Calculated properties

Crystal  Space group  Case  Functional  Result
Cu2In2TiZn2Zr  P-4m2, tetragonal  -  HSE03+SOC  volume per atom 16.7 Å³/atom
magnesium cyanamide (MgCN2)  R-3m, rhombohedral  under biaxial strain of +2% in the (11-20) plane  HSE06+BSE  lowest direct exciton binding energy 1.629 eV; n at 589 nm including e–h interaction 1.923
BrCs2F5KMo  I4mm, tetragonal  (001) in-plane biaxial strain of +3%, no out-of-plane cell relaxation  HSE06  total magnetic moment per atom 0.30 μ_B/atom
C4MoSi2V  P3m1, trigonal  -  r²SCAN  volume per atom 11.1 Å³/atom